Relaxed structures from a DFT study of Co on Ga's site at the threading screw (c-type) dislocation in GaN (P63mc)

They can include metastable forms and reference structures, such as a clean host or a free molecule. Learned potentials proposed many of the starting structures, and made any amorphous part.

The defect in the dipole's cell (CoGa335N336, net moment 4 μB), relaxed in r2SCAN:
672
Lattice="17.5781 -19.2567 2.5678 20.6375 19.2567 -2.5087 0 0 10.3674" pbc="T T T"
N 15.384 13.306 -1.398
N 16.966 10.538 -1.341
N 23.314 10.562 -1.303
N 24.896 13.328 -1.291
N 20.139 10.554 -1.242
N 18.547 13.316 -1.186
N 21.722 13.324 -1.158
N 23.293 16.093 -0.988
Ga 13.75 8.703 -0.921
Ga 26.522 8.726 -0.888
N 20.118 16.085 -0.941
Ga 15.346 11.458 -0.806
Ga 15.344 5.952 -0.66
Ga 24.924 5.984 -0.677
Ga 16.941 8.706 -0.685
Ga 23.33 8.726 -0.667
Ga 24.926 11.475 -0.732
Ga 20.135 8.718 -0.598
Ga 18.535 11.461 -0.618
Ga 21.731 11.47 -0.596
Ga 16.936 14.212 -0.569
Ga 18.541 5.965 -0.51
Ga 21.733 5.978 -0.512
Ga 20.128 14.213 -0.456
Ga 23.322 14.221 -0.507
N 4.248 3.241 -0.25
Ga 16.953 3.214 -0.327
Ga 20.143 3.226 -0.277
Ga 23.326 3.243 -0.343
Ga 18.521 16.957 -0.228
Ga 21.705 16.965 -0.22
Ga 12.197 0.462 0.019
Ga 15.384 0.468 -0.009
Ga 18.568 0.471 0.004
Ga 21.739 0.483 0.014
Ga 24.883 0.514 -0.008
N 32.808 3.207 0.008
N 7.495 3.23 0.058
N 9.263 0.388 0.234
Ga 2.633 2.288 0.234
Ga 23.384 -2.264 0.382
Ga 5.828 2.287 0.353
Ga 34.46 2.261 0.391
N 28.256 -3.166 0.48
Ga 13.825 -2.283 0.48
N 9.052 5.951 0.5
N 31.229 5.962 0.475
Ga 26.567 -2.239 0.617
N 29.582 3.205 0.645
Ga 31.253 2.237 0.653
N 10.62 8.705 0.692
N 29.656 8.728 0.735
Ga 24.981 -5.017 0.781
N 8.948 -3.147 0.775
N 10.739 3.215 0.806
N 7.43 -5.927 0.919
Ga 12.243 -5.023 0.907
Ga 10.634 -2.244 0.937
Ga 9.051 2.386 0.871
Ga 7.394 5.032 0.871
Ga 32.87 5.013 0.852
N 28.066 5.961 0.93
N 12.222 5.946 0.97
N 13.793 8.7 1.036
Ga 10.65 -7.772 1.14
Ga 26.569 -7.781 1.077
Ga 8.986 7.78 1.147
N 26.487 8.729 1.068
N 15.392 11.443 1.148
Ga 28.155 -4.997 1.18
N 31.418 -3.133 1.158
N 24.9 11.495 1.224
N 5.814 -3.165 1.316
N 26.498 3.172 1.34
Ga 29.714 5.017 1.313
N 15.372 5.922 1.297
N 24.905 5.954 1.278
N 16.964 8.69 1.269
N 23.315 8.72 1.287
N 18.553 11.467 1.336
Ga 29.742 -7.783 1.439
Ga 9.063 -4.985 1.362
N 13.8 3.138 1.437
Ga 10.583 5.025 1.389
N 18.552 5.935 1.446
N 21.731 5.948 1.443
N 20.139 8.708 1.356
N 21.726 11.48 1.358
N 16.978 14.23 1.385
N 23.309 14.252 1.448
Ga 7.478 -7.772 1.498
N 34.528 -3.166 1.53
Ga 29.753 -2.193 1.519
Ga 12.164 7.789 1.533
Ga 28.115 7.8 1.544
N 20.138 14.237 1.497
N 16.972 3.167 1.63
N 23.334 3.183 1.614
Ga 13.756 10.539 1.642
Ga 31.339 -5.018 1.662
N 7.163 -0.371 1.663
N 28.257 0.359 1.716
N 20.154 3.18 1.679
Ga 26.523 10.564 1.715
N 18.546 16.994 1.726
N 21.713 17.002 1.735
Ga 5.877 -5.032 1.785
N 4.164 -0.391 1.808
Ga 28.13 2.294 1.84
Ga 26.531 5.053 1.815
Ga 15.346 7.785 1.837
Ga 24.931 7.809 1.847
Ga 15.37 13.258 1.833
Ga 7.396 -2.253 1.889
N 1.023 -0.409 1.859
N 32.881 -0.364 1.883
N 36.067 -0.41 1.933
N 15.414 0.395 1.947
Ga 13.751 5.029 1.866
Ga 16.949 10.529 1.89
Ga 23.334 10.559 1.927
Ga 24.929 13.317 1.937
N 12.251 0.291 1.975
N 18.589 0.419 1.96
N 21.775 0.426 1.972
N 24.979 0.414 1.956
Ga 18.544 7.792 1.996
Ga 21.738 7.805 2.001
Ga 20.139 10.548 1.988
Ga 18.542 13.289 2.043
N 29.544 -0.277 2.056
Ga 12.23 2.22 2.053
Ga 16.949 5.043 2.096
Ga 23.338 5.06 2.084
Ga 21.733 13.302 2.071
Ga 4.249 -2.28 2.189
Ga 32.92 -2.282 2.17
N 2.62 2.351 2.19
Ga 20.145 5.052 2.162
Ga 23.322 16.057 2.239
N 15.397 -16.029 2.31
N 18.61 -16.023 2.253
N 17.016 -2.336 2.277
N 20.208 -2.325 2.261
N 23.413 -2.322 2.341
Ga 8.805 0.344 2.308
Ga 15.381 2.289 2.316
Ga 24.941 2.314 2.283
N 5.805 2.38 2.303
Ga 20.127 16.041 2.288
N 13.836 -2.361 2.432
Ga 18.564 2.301 2.396
Ga 21.752 2.309 2.396
N 34.446 2.344 2.351
N 17.001 -13.29 2.504
N 20.212 -13.284 2.51
N 18.613 -5.071 2.483
N 21.812 -5.062 2.532
N 18.608 -10.549 2.605
N 17.01 -7.814 2.629
N 20.212 -7.807 2.615
N 15.418 -5.081 2.583
N 26.646 -2.338 2.594
Ga 2.601 0.462 2.592
Ga 5.717 0.474 2.585
N 31.232 2.424 2.643
N 13.788 -13.295 2.655
N 23.425 -13.289 2.69
N 15.401 -10.555 2.684
N 21.815 -10.546 2.682
N 25.01 -5.049 2.736
Ga 17.005 -0.453 2.699
Ga 20.183 -0.444 2.702
Ga 23.372 -0.432 2.73
Ga 34.485 0.445 2.703
Ga 31.372 0.547 2.704
Ga 37.656 0.453 2.673
Ga 17.016 -16.974 2.806
N 13.811 -7.817 2.794
N 23.413 -7.8 2.753
Ga 13.845 -0.459 2.751
Ga 26.58 -0.426 2.752
N 8.965 2.271 2.827
N 7.423 5.061 2.825
N 32.848 5.077 2.808
N 12.199 -10.541 2.91
N 25.016 -10.55 2.914
N 12.232 -5.092 2.859
N 10.679 -2.422 2.897
N 26.602 -7.798 3.033
Ga 18.616 -3.201 2.977
Ga 21.803 -3.189 3.013
Ga 4.203 3.213 2.976
Ga 15.417 -14.229 3.127
Ga 18.607 -14.222 3.061
Ga 21.793 -14.22 3.147
N 10.609 -7.773 3.098
N 28.201 -5.063 3.138
Ga 15.443 -3.21 3.065
Ga 10.717 -0.535 3.106
N 9.032 7.768 3.105
Ga 17.016 -11.472 3.237
Ga 20.202 -11.466 3.239
Ga 17.027 -5.962 3.202
Ga 20.208 -5.951 3.18
Ga 25.001 -3.167 3.186
Ga 32.876 3.199 3.23
Ga 15.429 -8.722 3.341
Ga 18.613 -8.713 3.255
Ga 21.797 -8.706 3.321
Ga 23.391 -5.942 3.308
N 9.01 -4.992 3.323
Ga 7.378 3.18 3.27
N 29.633 5.031 3.274
Ga 13.826 -11.474 3.388
Ga 23.385 -11.467 3.401
N 29.786 -7.798 3.396
Ga 13.853 -5.975 3.382
Ga 12.302 -3.241 3.363
N 10.628 4.973 3.351
Ga 24.975 -8.711 3.535
N 7.434 -7.756 3.455
N 29.932 -2.489 3.466
N 12.205 7.755 3.492
N 28.069 7.793 3.501
Ga 12.238 -8.707 3.569
Ga 26.558 -5.951 3.601
N 31.419 -5.086 3.618
N 13.791 10.532 3.598
Ga 10.65 -11.471 3.681
Ga 10.655 -5.935 3.725
N 5.845 -4.981 3.743
Ga 28.192 -3.234 3.697
Ga 8.98 5.927 3.724
Ga 31.29 5.943 3.701
N 26.488 10.563 3.671
N 7.428 -2.172 3.848
N 27.959 2.247 3.796
N 13.797 4.987 3.824
N 26.464 5.039 3.77
N 15.377 7.766 3.793
N 24.897 7.801 3.802
N 16.965 10.538 3.844
N 15.381 13.302 3.784
Ga 9.063 -8.697 3.901
Ga 28.151 -8.712 3.864
Ga 29.631 3.209 3.881
N 18.553 7.781 3.949
Ga 10.573 8.701 3.919
N 20.138 10.554 3.941
N 23.313 10.562 3.881
N 24.895 13.328 3.893
Ga 29.751 -5.967 4.02
Ga 9.079 -3.166 3.98
N 12.242 2.178 3.998
Ga 10.566 3.139 3.999
N 23.306 5.039 4.037
N 21.725 7.796 3.954
Ga 29.703 8.718 3.962
N 18.545 13.316 3.997
N 21.721 13.325 4.026
Ga 7.478 -5.932 4.146
N 32.991 -2.261 4.113
N 4.254 -2.233 4.145
Ga 29.729 -0.71 4.122
N 16.967 5.013 4.05
N 20.14 5.028 4.115
N 24.874 2.282 4.234
Ga 12.155 5.934 4.197
Ga 28.108 5.97 4.159
N 20.111 16.085 4.243
N 23.29 16.093 4.196
N 15.383 2.248 4.27
N 21.728 2.276 4.349
Ga 13.75 8.702 4.264
Ga 26.522 8.727 4.296
Ga 31.395 -3.308 4.386
N 18.559 2.266 4.35
Ga 15.344 11.458 4.38
Ga 5.896 -3.176 4.541
N 2.643 0.501 4.545
N 5.848 0.535 4.518
Ga 15.344 5.952 4.524
Ga 24.923 5.985 4.507
Ga 16.94 8.706 4.499
Ga 23.33 8.727 4.517
Ga 24.925 11.475 4.452
N 37.671 0.491 4.627
Ga 26.508 3.25 4.567
Ga 20.135 8.719 4.586
Ga 18.534 11.462 4.565
Ga 21.731 11.47 4.588
Ga 16.931 14.21 4.614
N 13.777 -0.508 4.708
N 16.977 -0.49 4.654
N 20.158 -0.482 4.656
N 23.315 -0.478 4.683
N 26.402 -0.478 4.713
N 31.309 0.406 4.656
N 34.491 0.48 4.657
Ga 13.743 3.201 4.659
Ga 18.541 5.965 4.674
Ga 21.732 5.979 4.672
Ga 20.126 14.213 4.728
Ga 23.321 14.221 4.677
N 17.006 -16.917 4.763
Ga 34.52 -3.228 4.76
Ga 23.324 3.244 4.841
N 18.6 -3.226 4.932
Ga 7.506 -0.403 4.902
Ga 28.012 0.503 4.928
N 4.248 3.24 4.934
Ga 16.953 3.214 4.856
Ga 20.143 3.226 4.906
N 18.604 -14.175 5.015
N 15.393 -3.232 5.022
N 21.805 -3.222 4.97
Ga 4.257 -0.449 5.041
Ga 18.509 16.956 4.954
Ga 21.701 16.964 4.964
N 15.405 -14.181 5.083
N 21.802 -14.166 5.1
N 20.212 -5.963 5.135
N 25.015 -3.217 5.146
Ga 1.056 -0.461 5.087
Ga 32.892 -0.512 5.101
N 10.464 -0.405 5.087
N 17.006 -11.443 5.191
N 20.209 -11.438 5.192
N 18.61 -8.704 5.209
N 17.006 -5.968 5.157
Ga 36.085 -0.475 5.158
Ga 12.197 0.462 5.203
Ga 15.384 0.468 5.175
Ga 18.567 0.471 5.188
Ga 21.737 0.484 5.198
Ga 24.879 0.515 5.176
N 7.495 3.23 5.242
N 32.81 3.208 5.191
N 13.804 -11.445 5.343
N 15.404 -8.706 5.295
N 21.815 -8.704 5.275
N 13.796 -5.964 5.339
N 23.419 -5.962 5.265
N 12.167 -3.206 5.327
N 23.411 -11.448 5.355
N 9.263 0.388 5.418
Ga 2.633 2.288 5.417
Ga 15.418 -16.059 5.537
Ga 18.602 -16.05 5.481
N 12.199 -8.704 5.526
N 25.016 -8.716 5.492
Ga 17.007 -2.284 5.506
Ga 20.194 -2.278 5.488
Ga 5.828 2.287 5.537
N 10.607 -11.466 5.638
N 26.618 -5.956 5.56
Ga 23.381 -2.264 5.566
Ga 34.459 2.258 5.574
Ga 17.012 -13.303 5.733
Ga 20.195 -13.295 5.739
N 10.591 -5.936 5.685
Ga 18.61 -5.035 5.713
N 28.244 -3.171 5.657
Ga 13.825 -2.283 5.664
N 9.052 5.951 5.684
N 31.229 5.961 5.659
Ga 18.607 -10.544 5.835
N 28.198 -8.726 5.822
Ga 20.204 -7.787 5.845
Ga 15.426 -5.038 5.813
Ga 21.797 -5.028 5.761
Ga 26.559 -2.24 5.797
Ga 31.255 2.233 5.832
N 29.583 3.201 5.828
Ga 13.832 -13.303 5.882
Ga 23.377 -13.301 5.916
Ga 15.423 -10.548 5.913
Ga 21.793 -10.542 5.911
N 9.02 -8.701 5.857
Ga 17.018 -7.792 5.859
N 10.619 8.705 5.876
N 29.656 8.728 5.919
Ga 13.832 -7.792 6.024
Ga 23.39 -7.785 5.982
N 29.788 -5.954 5.976
Ga 24.978 -5.017 5.964
N 8.947 -3.146 5.959
N 10.739 3.215 5.99
Ga 32.87 5.013 6.036
Ga 24.979 -10.553 6.141
Ga 12.238 -10.547 6.137
N 7.43 -5.927 6.103
Ga 12.243 -5.023 6.09
Ga 10.633 -2.244 6.121
Ga 9.051 2.386 6.055
Ga 7.394 5.032 6.055
N 28.067 5.96 6.114
N 12.222 5.947 6.153
N 13.793 8.702 6.219
Ga 10.65 -7.771 6.324
Ga 26.567 -7.782 6.26
N 31.372 -3.169 6.315
Ga 8.986 7.78 6.331
N 26.487 8.729 6.251
N 15.388 11.453 6.334
Ga 28.149 -5.001 6.362
N 24.9 11.495 6.407
Ga 9.063 -4.985 6.546
N 5.813 -3.165 6.5
N 26.5 3.169 6.525
Ga 29.714 5.014 6.496
N 15.372 5.923 6.481
N 24.906 5.953 6.462
N 16.963 8.693 6.453
N 20.138 8.708 6.54
N 23.315 8.72 6.471
N 18.553 11.468 6.519
N 21.726 11.48 6.541
Ga 29.738 -7.787 6.624
N 13.8 3.139 6.62
Ga 10.583 5.026 6.572
N 18.552 5.936 6.629
N 21.731 5.948 6.627
N 16.976 14.232 6.568
N 23.309 14.252 6.631
Ga 7.478 -7.772 6.681
N 34.504 -3.166 6.721
Ga 29.726 -2.21 6.696
Ga 12.164 7.79 6.717
Ga 28.116 7.799 6.728
N 20.138 14.237 6.682
N 7.162 -0.371 6.847
N 16.972 3.167 6.814
N 23.334 3.183 6.798
Ga 13.754 10.543 6.824
Ga 31.322 -5.038 6.854
N 28.255 0.349 6.912
N 20.154 3.18 6.862
Ga 26.523 10.564 6.899
N 18.551 16.996 6.906
N 21.714 17.002 6.918
Ga 5.876 -5.032 6.969
N 1.021 -0.409 7.042
N 4.163 -0.391 6.991
Ga 28.132 2.288 7.026
Ga 13.752 5.029 7.05
Ga 26.532 5.052 6.999
Ga 15.346 7.786 7.021
Ga 24.931 7.808 7.031
Ga 15.358 13.277 7.016
Ga 7.396 -2.253 7.073
N 32.869 -0.392 7.075
N 36.064 -0.412 7.115
N 15.413 0.396 7.131
N 18.588 0.419 7.144
N 24.979 0.413 7.14
Ga 16.947 10.534 7.074
Ga 23.334 10.559 7.11
Ga 24.929 13.317 7.121
N 29.546 -0.291 7.233
N 12.251 0.291 7.159
N 21.775 0.426 7.156
Ga 12.23 2.22 7.237
Ga 18.543 7.794 7.179
Ga 21.738 7.805 7.184
Ga 20.139 10.548 7.171
Ga 18.539 13.289 7.226
Ga 16.949 5.044 7.28
Ga 20.145 5.053 7.346
Ga 23.338 5.059 7.267
Ga 21.733 13.302 7.254
N 18.61 -16.023 7.437
Ga 4.248 -2.28 7.373
N 20.207 -2.325 7.444
Ga 32.87 -2.315 7.366
N 2.619 2.351 7.374
Ga 23.323 16.057 7.423
N 15.396 -16.031 7.494
N 17.016 -2.336 7.461
N 23.41 -2.322 7.525
Ga 8.805 0.344 7.492
Ga 15.381 2.289 7.5
Ga 24.941 2.313 7.467
N 34.442 2.336 7.533
N 5.805 2.38 7.486
Ga 20.129 16.042 7.47
N 13.836 -2.361 7.616
Ga 18.563 2.301 7.58
Ga 21.752 2.31 7.579
N 17 -13.291 7.688
N 20.211 -13.285 7.694
N 18.612 -5.071 7.667
N 21.81 -5.063 7.716
N 13.788 -13.295 7.839
N 18.607 -10.549 7.789
N 17.009 -7.814 7.813
N 20.212 -7.807 7.799
N 15.418 -5.081 7.767
N 26.638 -2.342 7.774
Ga 2.6 0.461 7.776
Ga 5.717 0.474 7.769
N 31.233 2.417 7.824
N 23.425 -13.289 7.874
N 15.401 -10.555 7.868
N 21.815 -10.546 7.866
N 23.412 -7.801 7.937
N 25.007 -5.051 7.92
Ga 13.845 -0.459 7.935
Ga 17.005 -0.452 7.882
Ga 20.183 -0.444 7.886
Ga 23.371 -0.432 7.914
Ga 26.578 -0.432 7.937
Ga 34.477 0.434 7.884
Ga 31.362 0.539 7.884
Ga 37.653 0.451 7.857
Ga 17.015 -16.975 7.99
N 13.811 -7.817 7.978
N 12.231 -5.092 8.043
N 8.965 2.271 8.011
N 7.423 5.061 8.009
N 32.848 5.074 7.992
N 25.016 -10.551 8.098
N 12.199 -10.541 8.093
N 10.679 -2.422 8.081
Ga 18.607 -14.222 8.244
N 26.6 -7.799 8.216
Ga 15.443 -3.21 8.249
Ga 18.615 -3.201 8.16
Ga 21.801 -3.19 8.197
Ga 4.202 3.213 8.16
Ga 15.417 -14.23 8.311
Ga 21.793 -14.22 8.33
N 10.609 -7.773 8.281
N 28.194 -5.066 8.32
Ga 10.717 -0.535 8.29
N 9.033 7.769 8.289
Ga 17.015 -11.473 8.421
Ga 20.201 -11.466 8.423
Ga 18.613 -8.713 8.439
Ga 17.027 -5.962 8.386
Ga 20.208 -5.952 8.364
Ga 24.997 -3.168 8.37
Ga 32.874 3.194 8.413
Ga 15.429 -8.722 8.525
Ga 21.797 -8.707 8.505
Ga 23.389 -5.943 8.492
N 9.01 -4.992 8.507
Ga 12.302 -3.241 8.547
Ga 7.378 3.18 8.454
N 10.628 4.973 8.534
N 29.634 5.029 8.457
Ga 13.826 -11.474 8.571
Ga 23.384 -11.467 8.584
N 7.434 -7.756 8.639
N 29.781 -7.798 8.581
Ga 13.853 -5.975 8.566
N 29.924 -2.521 8.628
Ga 24.974 -8.711 8.719
N 12.205 7.755 8.675
N 28.069 7.792 8.685
Ga 12.238 -8.707 8.753
Ga 26.554 -5.953 8.785
N 31.398 -5.084 8.789
N 13.792 10.532 8.781
Ga 10.65 -11.471 8.864
Ga 10.655 -5.935 8.909
N 5.845 -4.981 8.927
Ga 28.181 -3.239 8.885
Ga 8.98 5.927 8.908
Ga 31.29 5.942 8.884
N 26.488 10.562 8.855
Ga 28.149 -8.712 9.049
N 7.429 -2.172 9.031
N 27.965 2.242 8.982
N 13.797 4.988 9.008
N 26.465 5.037 8.954
N 15.377 7.766 8.976
N 24.897 7.8 8.986
Ga 9.063 -8.698 9.084
Ga 29.634 3.207 9.064
N 18.553 7.781 9.133
N 21.726 7.795 9.137
Ga 10.574 8.703 9.103
Ga 29.703 8.717 9.146
Ga 29.747 -5.962 9.209
Ga 9.079 -3.166 9.164
N 12.243 2.178 9.181
Ga 10.566 3.14 9.183
N 16.967 5.014 9.234
N 23.307 5.039 9.22
Ga 7.478 -5.932 9.33
N 4.255 -2.233 9.329
N 32.992 -2.25 9.329
Ga 29.744 -0.74 9.316
N 20.14 5.028 9.299
Ga 28.108 5.969 9.342
N 24.876 2.281 9.418
Ga 12.155 5.934 9.38
N 15.383 2.248 9.454
N 18.559 2.266 9.534
N 21.729 2.276 9.533
Co 31.387 -3.294 9.584
Ga 5.896 -3.177 9.724
N 2.644 0.501 9.728
N 5.848 0.535 9.701
N 16.978 -0.49 9.837
N 20.16 -0.482 9.84
N 31.302 0.407 9.838
N 34.497 0.488 9.837
N 37.672 0.491 9.811
Ga 13.743 3.201 9.843
Ga 26.51 3.248 9.751
N 17.005 -16.919 9.947
Ga 34.526 -3.228 9.942
N 13.777 -0.508 9.891
N 23.317 -0.478 9.867
N 26.407 -0.48 9.898
N 18.601 -3.226 10.116
Ga 7.506 -0.403 10.086
Ga 28.021 0.498 10.104
N 18.604 -14.175 10.199
N 15.393 -3.232 10.206
N 21.807 -3.221 10.154
Ga 4.257 -0.449 10.225
N 15.404 -14.184 10.266
N 21.802 -14.166 10.284
N 17.006 -5.968 10.34
N 20.213 -5.963 10.319
N 25.02 -3.216 10.332
Ga 1.056 -0.461 10.27
Ga 32.894 -0.494 10.282
Ga 36.085 -0.474 10.341
N 10.465 -0.405 10.27
N 17.006 -11.444 10.374
N 20.209 -11.438 10.376
N 18.61 -8.704 10.392
N 23.421 -5.962 10.449
N 13.804 -11.446 10.526
N 23.412 -11.448 10.539
N 15.404 -8.707 10.479
N 21.816 -8.703 10.459
N 13.796 -5.964 10.523
N 12.167 -3.206 10.51
Ga 15.415 -16.064 10.719
Ga 18.601 -16.051 10.665
N 12.199 -8.704 10.71
N 25.017 -8.716 10.676
N 26.623 -5.954 10.745
Ga 17.008 -2.284 10.69
Ga 20.195 -2.278 10.672
N 10.607 -11.467 10.822
Ga 17.011 -13.304 10.916
Ga 20.194 -13.296 10.923
N 10.591 -5.936 10.869
Ga 18.611 -5.035 10.897
Ga 21.799 -5.028 10.945
Ga 18.607 -10.545 11.019
N 9.02 -8.702 11.041
N 28.2 -8.724 11.007
Ga 17.018 -7.792 11.043
Ga 20.205 -7.787 11.029
Ga 15.426 -5.039 10.997
Ga 13.831 -13.305 11.065
Ga 23.377 -13.301 11.1
Ga 15.423 -10.549 11.097
Ga 21.794 -10.542 11.095
Ga 13.832 -7.792 11.208
Ga 23.391 -7.785 11.165
N 29.798 -5.946 11.168
Ga 24.98 -10.552 11.325
Ga 12.238 -10.547 11.32
